Formula  Method  Shortest film–substrate distance [Å]  Interface dipole Δ [eV]
film of trigonal Co2AlSi2(01-11) on cubic LiAlSi(100)  r2SCAN+rVV10  2.25  -0.01
film of cubic LuRh2(110) on tetragonal CdZnTe2(100) [zincblende (110)]  r2SCAN+rVV10  2.45  -0.14
film of TaN(10-11) (P-6m2) on monoclinic Pb2O3(100)  r2SCAN+rVV10  1.94  -0.08
P21/m TaSe3(10-1) on I4/mmm Ba2ZnN2(101)  r2SCAN+rVV10  3.28  3.68